{"formula": "an N dangling bond (backed by two Si) with Se in place of the N near the interface of Si3N4 on the polar faces of GaN", "case": "5.4 Å into the amorphous Si3N4 from interface 1, the Ga face, (0001), of GaN against Si3N4", "xc": "r2SCAN meta-GGA", "remark": "one site in one model; a metastable level in HSE06; the defect moves or rebonds away from this site; the same calculation in HSE06 missed its lab check", "(+2/+1) charge transition level above the VBM of GaN [eV]": 1.30}
{"formula": "missing nitrogen atom near the interface of Al0.5Ga0.5N coherently grown on GaN(0001)", "case": "4.2 Å deep in GaN from interface 1, the Ga-polar (0001) face of GaN in contact with Al0.5Ga0.5N, 4-fold Ga coordinated", "xc": "TASK", "remark": "one site in one model; the same calculation in HSE06 missed its lab check", "(+1/0) charge transition level above the VBM of GaN [eV]": 2.69, "(0/-1) charge transition level above the VBM of GaN [eV]": 2.72}
{"formula": "O vacancy with added H near the SiO2/GaN(1-100) interface", "case": "0.7 Å from interface 1 on the amorphous SiO2 side", "xc": "TASK", "remark": "one site in one model; a metastable level in HSE06; the passivant doesn't stay bonded at the defect; its depth differs with its charge; the same calculation in HSE06 missed its lab check", "(+3/+2) charge transition level above the VBM of GaN [eV]": 0.55}
{"formula": "N vacancy with added O near the Al2SiO5/GaN(0001) interface", "case": "distance from interface 1 1.5 Å, within GaN, (0001) Ga-face in contact with Al2SiO5", "xc": "HISS", "remark": "one site in one model; one charge is only metastable; the same calculation in HSE06 missed its lab check", "(+1/0) charge transition level above the VBM of GaN [eV]": 4.25, "(+1/-1) charge transition level above the VBM of GaN [eV]": 4.12}
{"formula": "C on Ga's site near the interface of Al2O3 on GaN(0001)", "case": "1.3 Å into the GaN from interface 1, the Ga face, (0001), of GaN against Al2O3", "xc": "HSE06 hybrid DFT", "remark": "one site in one model; a metastable level; includes a wider rearrangement of the stack; this method missed its lab check", "(-2/-3) charge transition level above the VBM of GaN [eV]": 2.95}
{"formula": "gallium vacancy near the interface of HfO2 with the (0001) surface of GaN", "case": "1.6 Å deep in GaN from interface 2, the N-polar (000-1) face of GaN in contact with HfO2, 4-fold N coordinated", "xc": "HSE06 hybrid DFT", "remark": "one site in one model; one charge is only metastable; includes a wider rearrangement of the stack; not converged with the cell's size; this method missed its lab check", "(-1/-2) charge transition level above the VBM of GaN [eV]": 3.42, "E_CBM(GaN) − ε(-1/-2) [eV]": -0.21, "ε(-1/-2) − E_VBM, a-HfO2 [eV]": 4.09, "trap level (-1/-2) below EC of a-HfO2 [eV]": 1.46}
{"formula": "gallium vacancy near the heterointerface of pseudomorphic Al0.25Ga0.75N grown on GaN(0001)", "case": "depth 4.2 Å in Al0.25Ga0.75N from interface 1, GaN Ga-face (0001) contacting Al0.25Ga0.75N, bonded to 4 N", "xc": "TASK", "remark": "one site in one model; the defect moves or rebonds away from this site; not converged with the cell's size; the same calculation in HSE06 missed its lab check", "(+3/0) charge transition level above the VBM of GaN [eV]": 0.08}